Computed values

At the optB88-vdW level, orthorhombic SnTiO$_{2}$S (Pmm2, #25) (remark: doubtful: it relaxed to a cell whose proportions differ from the given one's by over 8%) shows an average volume per atom of 17 Å³/atom.

At the SevenNet-l3i5 (machine-learned potential) level, tetragonal PZT 50/50 (P4/mmm, #123) (started as P4/mmm) shows an average volume per atom of 14 Å³/atom.